Calculated properties

c-boron nitride, native boron interstitial (B(i)), D_2d configuration, defect charge +1
functional: HSE06 at r2SCAN's lattice
⟨d(B–N)⟩ over 2 N neighbors of the defect B: 1.425 Å